First-principles data

According to DFT (PBEsol), B1 PbS (on the r2SCAN+rVV10 structure) (remark: on the structure from r²SCAN+rVV10) has an electronic permittivity of 18.7. In the lab, it shows an electronic permittivity of 17.2 (298 K).
According to DFT (r2SCAN), corundum-type Mg₄Ta₂O₉ [P-3c1] (remark: the highest polar mode's) has a TO phonon at Γ of 773 cm⁻¹.
According to r2SCANh, rhombohedral KIO3 [R3m] has a theoretical band gap of 3.73 eV. Measurements on KIO3 (P1) find an optical gap of 4.02 eV (single crystal, 298 K, optical absorption edge).
According to optB86b-vdW, Re₄Si₇ [Cm] has a volume of 13.8 Å³/atom.